Mo12Rh3Pb (Fm-3) was studied in r2SCAN meta-GGA, where its formation energy from the elements equals 0.12 eV per atom.
Within RS-DDH, a neutral Mg vacancy (4-fold site) in Mg2PdO4 (Imma) (56-atom cell) is found to have a calculated ε(lowest unoccupied) − ε(highest occupied) of 1.527 eV, a net spin magnetic moment per cell of 2 μB and a maximum atom-resolved spin moment of 0.716 μB.
Mg3Zn2Cd4Se9 (Cm) was studied in HSE06@PBE, where its calculated band-gap energy equals 2.04 eV.
TaNb₂MoS₈ (P1) was studied in DFT (PBEsol), where its density of electronic states g(E) within roughly 0.4 eV on either side of the Fermi level equals 0.599 states/eV per atom.